Computed values

* RbAg2AuS2 [C2/m], -0.8% biaxial strain in the (010) plane: optB88-vdW (remark: doubtful: it relaxed to a cell whose proportions differ from the given one's by over 8%) atomic volume 27.3 Å3/atom
* BaPt4Mg [No. 216]: MS-PBEl atomic volume 19.0 Å3/atom
* InCu3O2 [No. 166], under 10 GPa pressure: DFT-PBEsol atomic volume 13.6 Å3/atom
* ZrPdP [No. 189]: r2SCAN+rVV10 atomic volume 15.9 Å3/atom